DFT results

Task: estimate the PET-OMat-S (machine-learned potential) result for Fe2CuNi (No. 123).
Answer: volume 11.5 Å³/atom

Task: estimate the Stillinger-Weber (force field) result for Cd4Se3S (No. 215).
Answer: volume 26.9 Å³/atom